According to DD-RSH-CAM, a Ta interstitial (Ta_i) in Zn4SeS3 (P-43m) (alloy with an ordered atomic arrangement) (remark: a lower state may be missing; a charge may not be stable; this method missed its lab check) has a most positive stable charge of 5 e.